At the transition-state theory on RPBE with r2SCAN+rVV10's prefactor level, a single Cr adatom at a close-packed step of Ir(100) (remark: the same calculation in r2SCAN+rVV10 missed its lab check on barriers) shows a rate per path of hopping along the step's foot (25 °C) of 150 s⁻¹, a rate per path of hopping along the step's foot (100 °C) of 20000 s⁻¹, a rate per path of hopping along the step's foot (250 °C) of 5.4e+06 s⁻¹ and a rate per path of hopping along the step's foot (400 °C) of 1.2e+08 s⁻¹.